First-principles data

gaseous SiH2(vinyl), name: dihydrido(vinyl)silicon by binary-encounter-Bethe (BEB) theory on Hartree-Fock orbitals with an ωB97M-V threshold (remark: this method missed its lab check) -> peak total electron-impact ionisation cross-section 9.04 Å²
4H-carborundum in #186, Ge_Si-V_C, on the hexagonal site of Si and the quasi-cubic site of C, net spin 1 μB at charge -1 and 0 μB at charge -2 by r2SCAN (remark: such barriers missed their lab check, and real ones can be far lower) -> classical e⁻ capture barrier (CCD curve crossing, q_initial = -1) 0.07 eV, activation barrier for capture of an electron at charge -1, Marcus model 0.06 eV, activation barrier for capture of a hole at charge -2, Marcus model 1.24 eV
monolayer AlInSe3 in the α-In2Se3 structure with atomic sequence Se–Al–Se–In–Se from bottom to top, relaxed from a polar start, fourfold metal below and sixfold above by PBEsol (remark: not checked against measurements; another form is lower than the polar one) -> VB edge position relative to E_vac on the upper side -6.161 eV, CB edge position vs. top vacuum level -5.157 eV
amorphous In-Ga-Zn oxide (In:Ga:Zn = 2:1:3), In atom (bonded to 4 O; 3.59 Å from the defect) at an O vacancy holding one H (charge +1; as H on metal; the missing O was bonded to 3 In; nearest metals In at 2.1 Å, In at 2.2 Å, In at 2.6 Å, Ga at 2.7 Å and Ga at 3.2 Å) by r2SCAN (remark: not checked against measurements; a learned potential made the glass; without the cell's charged background, about 0.2 eV higher per unit of positive charge; with the core hole its sign may differ) -> In 1s binding energy shift in the initial-state approximation, relative to the In mean in the pristine film 0.12 eV, initial-state indium 1s core-electron binding energy minus that of the same atom without the defect 0.05 eV
w-aluminium nitride, Zr_Al-H_i, charge -1, spin 1/2, about Cs symmetry, nucleus: Al with 4 N at 1.85 to 1.91 Å, 3.06 Å from the atom with the most spin by r2SCAN on HSE06 geometries (remark: the isotropic part lacks core polarization) -> isotropic component of the aluminum-27 hyperfine interaction 29.5 MHz, ²⁷Al anisotropic hyperfine constant b (A∥ = a + 2b) 0.52 MHz
β-trisilicon tetranitride in #176, Hf_Si-O_N, charge 0, spin 1/2, on the N site with 3 Si at a mean 1.73 Å, about Cs symmetry, nucleus: Hf with 4 N at 1.99 to 2.61 Å and 1 O at 2.08 Å, part of the defect and with the most spin by DD-PBE0 on HSE06 geometries (remark: this charge is never the stable one) -> N↑ − N↓ in the atom's Voronoi cell 0.465 electrons
aqueous [Pb(C6H5O2)(H2O)2]⁺, distorted seesaw, singlet, ligand bound by 1 phenolic O and 1 phenolic OH, protonated at coordinated phenolic O; ligand, in any protonation state: catecholate by ωB97M-V/SMD//B3LYP-D4 with no outer waters -> E_HOMO -7.925 eV, LUMO eigenvalue (state may have diffuse character) 0.533 eV, gas-to-solution transfer energy (continuum solvent model) -354.5 kJ mol⁻¹, electric dipole moment with respect to the center of mass 12.49 D
fluorinated monoclinic HfO2(-111) surface (18.3 F/nm²), F atom (in a molecule with no bond to the surface; bonded to Cl; F-Cl 1.63 Å) of intact adsorbed ClF3, coverage 0.76 per nm² by r2SCAN ΔSCF on r2SCAN+rVV10 geometries (remark: its lab check passed, but had no case like this; the surface is metastable, as it has a lower form; partly dissociated, with a bond stretched by over 18%; a bond of the surface opens; less sure, as electrons probably drifted into a level that the hole pulls down) -> F 1s binding energy (referenced to the vacuum level of the adsorbate-free surface, calibrated to one measured line) 693.87 eV
tetragonal Ru2Al3 in #139, Os2Al3-type structure, in tension along [110], other stresses relaxed by r2SCAN (remark: past the first instability in r2SCAN) -> minimum phonon frequency over q-points commensurate with a small supercell at a tensile strain of 10% (excluding acoustic modes at Γ, imaginary given as negative) -0.40 THz, minimum phonon frequency over q-points commensurate with a small supercell at a tensile strain of 12.5% (excluding acoustic modes at Γ, imaginary given as negative) -1.05 THz, minimum phonon frequency over q-points commensurate with a small supercell at a tensile strain of 20% (excluding acoustic modes at Γ, imaginary given as negative) -3.65 THz
amorphous 10:1:1 indium-gallium-zinc oxide, In atom (bonded to 5 O; 3.54 Å from the defect) at an O vacancy (charge +2; the missing O was bonded to 2 In and 1 Zn; nearest metals Zn at 1.9 Å, In at 2.2 Å, In at 2.3 Å, In at 3.2 Å and In at 3.5 Å) by r2SCAN (remark: not checked against measurements; a learned potential made the glass; without the cell's charged background, about 0.2 eV higher per unit of positive charge; with the core hole its sign may differ) -> In 1s binding energy shift in the initial-state approximation, relative to the In mean in the pristine film 0.17 eV, initial-state indium 1s core-electron binding energy minus that of the same atom without the defect 0.03 eV
the reaction CoCl2* + SiH3* → CoCl* + SiH3Cl* on Co/Si-terminated CoSi2(110) by RPBE//rev-vdW-DF2 (remark: further bonds break past the saddle) -> Ea relative to separately adsorbed reactants 1.02 eV
the reaction Cu(iPr-amd)* → Cu(CH3CH(CH2)NC(CH3)NCH(CH3)CH3)* + H* on Al-terminated θ-CuAl2(001) precovered with 0.5 iPr-amd per nm², 1.83 nm² cell, iPr-amd: N,N'-diisopropylacetamidinate by r2SCAN+rVV10//rev-vdW-DF2 (remark: the same calculation in rev-vdW-DF2 missed its lab check on clean surfaces' barriers; the surface itself rearranges) -> reaction barrier measured from the adsorbed reactant 1.48 eV, transition-state level on the energy profile, with the gas-phase reactant as zero -3.12 eV, ETS(covered) − ETS(clean), both relative to the gas phase 0.09 eV
gaseous SiPh(OMe), name: methoxo(phenyl)silicon by binary-encounter-Bethe (BEB) theory on G0W0 levels//ωB97X-D3(BJ) (remark: not checked against measurements) -> electron ionization (EI) cross-section peak energy 70 eV
aqueous reaction with reactants SiF3(CH2CH3) and H2O and products CH3(CH3) and SiF3(OH), undissociated molecules at 1 mol/L in pure water, no explicit solvent by PBE0-D3(BJ)/SMD//B3LYP-D4 (remark: checked against only a few measurements) -> reaction free energy at 25 °C -84.6 kJ mol⁻¹
Ge(100)-(2×1)-H phase with all dimers doubly occupied as H–Ge–Ge–H, band of the Ge-N stretch of N bonded to two C and Ge (mixed with the skeletal bend at N bonded to two C and Ge; the higher in wavenumber of 2 such; one mode per cell) at the reacting site after the step Ge-H* + Hf(NEtMe)4 → Ge-NEtMe* + HfH(NEtMe)3, 1.3 nm² cell by r2SCAN+rVV10 (remark: the product may have lower forms) -> mean internuclear distance r of the bonds taking part in the stretch 1.860 angstrom, interatomic force constant along the bond axis, from the Cartesian Hessian 14.8 eV/Å², relative contribution of the named vibration to the band 41 %
Al(111) with Ag on 1/4 of the lattice sites of the first layer by RPBE (remark: the added element's arrangement is assumed) -> workfunction 4.0 eV